Calculated properties

* Nb₂CP MAX phase: PBEsol+SOC density of states within about 0.4 eV of the Fermi level 0.338 states/eV per atom
* Cu1 In1 Pd2 in #123, neutral interstitial B (Bᵢ), 32-atom supercell: mBEEF density of states within about 0.4 eV of the Fermi level 0.289 states/eV per atom
* Cu6 La1 Ni6 in #12, neutral Cu monovacancy (V_Cu) (site 2 of 3), 26-atom supercell: PBEsol density of states within about 0.4 eV of the Fermi level 0.926 states/eV per atom
* In1 Mg1 N1 Sc2 in #123, neutral interstitial H (Hᵢ), 30-atom supercell: HSE12+SOC density of states within about 0.4 eV of the Fermi level 0.155 states/eV per atom
* Ti₂AlC MAX phase in #194, substitutional W impurity at the Al site (W_Al), 1 out of 8: r2SCAN density of states within about 0.4 eV of the Fermi level 0.530 states/eV per atom
* Ag1 Al3 Ni1 in #156: r2SCAN+rVV10 density of states within about 0.4 eV of the Fermi level 0.207 states/eV per atom
* ordered Ba₀.₇₅Sr₀.₂₅AgAs₀.₅Sb₀.₅ in #8: PBEsol density of states within about 0.4 eV of the Fermi level 0.158 states/eV per atom, energy of mixing from Ba2Ag2AsSb and Sr2Ag2AsSb in the P-6m2 structure 2.788 meV/atom
* Ti3Pt in Pm-3n, Ge substituting for Ti, 1 in 24: optB88-vdW density of states within about 0.4 eV of the Fermi level 1.165 states/eV per atom
* Co1 Ir1 O6 Sr3 in #167, substitutional Nb impurity at the Ir site (Nb_Ir), 1 out of 4: r2SCAN+rVV10 density of states within about 0.4 eV of the Fermi level 0.294 states/eV per atom, spin polarisation near the Fermi level -80.14 %, net spin moment of the cell 14 μB, largest spin moment on one atom 2.724 μB
* Cu1 Nb5 Pt4 in #123, neutral Cu monovacancy (V_Cu), 40-atom supercell: PBEsol (remark: doubtful) density of states within about 0.4 eV of the Fermi level 0.784 states/eV per atom
* Ba2Mn2AlIn5 in I4/mmm: r2SCAN (remark: not the ground state) density of states within about 0.4 eV of the Fermi level 0.466 states/eV per atom, spin polarisation near the Fermi level 19.51 %, shear modulus (Hill average) 28.02 GPa, Young's modulus (Hill average) 69.96 GPa, largest spin moment on one atom 2.567 μB, energy of mixing from BaMnAl3 and BaMnIn3 in the Pm-3m structure 14.15 meV/atom
* Bi1 C4 V11 Zr12 in #160: TM density of states within about 0.4 eV of the Fermi level 1.233 states/eV per atom
* Au1 Pd1 Zr4 in #123, neutral Au-on-Pd antisite defect (Au_Pd), 24-atom supercell: r2SCAN density of states within about 0.4 eV of the Fermi level 0.613 states/eV per atom
* Mn6 N1 in #12, neutral interstitial N (Nᵢ), 28-atom supercell: SOGGA density of states within about 0.4 eV of the Fermi level 1.175 states/eV per atom
* ordered Ta₀.₅Nb₀.₅N in #164, substitutional O impurity at the N site (O_N) (next to 6 Ta), with 16.7% oxygen: PBEsol density of states within about 0.4 eV of the Fermi level 0.336 states/eV per atom
* O6 Sc1 Ti2 V1 in #146, neutral Ti monovacancy (v_Ti) (site 2 of 2), 40-atom supercell: r2SCAN+rVV10 density of states within about 0.4 eV of the Fermi level 0.277 states/eV per atom, spin polarisation near the Fermi level 50.90 %, net spin moment of the cell 11.98 μB, largest spin moment on one atom 1.960 μB
* Ta12SnAu3 in Fm-3: SG4 density of states within about 0.4 eV of the Fermi level 0.948 states/eV per atom, energy of mixing from Ta3Sn and Ta3Au in the Pm-3n structure 4.941 meV/atom
* Cr1 O2 Sn1 in #194, substitutional Pb impurity at the Sn site (Pb_Sn), 1 out of 8: rev-vdW-DF2 density of states within about 0.4 eV of the Fermi level 0.199 states/eV per atom, spin polarisation near the Fermi level 41.66 %, net spin moment of the cell 23.7 μB, largest spin moment on one atom 2.864 μB
* Co3 Fe2 in #156, substitutional Al impurity at the Fe site (Al_Fe) (site 1 of 4), with 25% aluminum: MS-PBEl density of states within about 0.4 eV of the Fermi level 0.990 states/eV per atom, spin polarisation near the Fermi level -51.05 %, net spin moment of the cell 16.9 μB, largest spin moment on one atom 2.519 μB
* Cr3 Ga2 Mn1 in #99, neutral Cr-on-Mn antisite defect (Cr_Mn), 24-atom supercell: PBEsol density of states within about 0.4 eV of the Fermi level 0.784 states/eV per atom
* La4AsTe3 in I4/mmm, Cl substituting for Te (site 1 of 2), 8.33% Cl: r2SCAN+rVV10+SOC density of states within about 0.4 eV of the Fermi level 0.544 states/eV per atom
* AlB2-type CrB2 in P6/mmm, Al substituting for Cr, 25% Al: r2SCAN density of states within about 0.4 eV of the Fermi level 0.278 states/eV per atom, spin polarisation near the Fermi level 36.02 %, net spin moment of the cell 5.811 μB, largest spin moment on one atom 2.043 μB
* Ge2 Si5 Sn7 in #44, substitutional Bi impurity at the Sn site (Bi_Sn) (site 6 of 7), 1 out of 14: HISS density of states within about 0.4 eV of the Fermi level 0.172 states/eV per atom
* Co4 Ir2 Ta1 Ti1 in #99, substitutional Ru impurity at the Ir site (Ru_Ir), 1 out of 8: r2SCAN density of states within about 0.4 eV of the Fermi level 0.888 states/eV per atom